Computed values

When Mo on Al's site in α-Al2O3 in R-3c (charge -1, spin 1, about C3 symmetry, nucleus: Al with 6 O at 1.80 to 1.99 Å, 3.49 Å from the atom with the most spin, mean of 3 alike) is calculated with HSE06 (remark: the isotropic part lacks core polarization), the smallest-magnitude principal component of A(²⁷Al) is 7.77 MHz, the intermediate-magnitude principal value of the ²⁷Al hyperfine tensor is 7.89 MHz and the largest-magnitude principal value of the ²⁷Al hyperfine tensor is 10.0 MHz.